Within PBEsol ΔSCF on r²SCAN+rVV10 geometries, a surface Co atom (bonded to 9 Co, and to C and Co of the adsorbate; level with the adsorbate-free surface's top heavy atom; one of 3 alike) beside the adsorbed product of the step CCTBA → CO* + C11H10Co2O5* (CCTBA dissociates at its Co-C bond) on clean Co(0001) surface (coverage 1.19 per nm²) (remark: its lab check passed, but had no case like this; the product may have lower forms; about the mean of a spin-split line) is found to have a Co 2p3/2 chemical shift referenced to the substrate's own Co 2p3/2 line of -0.03 eV.